r²SCAN+rVV10 gives a surface Si atom (bonded to 3 Ge, and to Cl of the adsorbate; 0.5 Å below the adsorbate-free surface's top heavy atom) beside reacted SiH2Cl2 (split into ClH2Si (on Ge) and Cl (on Si)) on bare Si0.5Ge0.5(100), with buckled dimers (p(2×2)) (coverage 0.82 per nm²) (remark: one random arrangement of the alloy; other products may be lower) a shortest Si-Ge bond distance of 2.39 Å, a maximum Si–Ge bond length of 2.45 Å and a Si–Cl bond length to the adsorbate of 2.09 Å.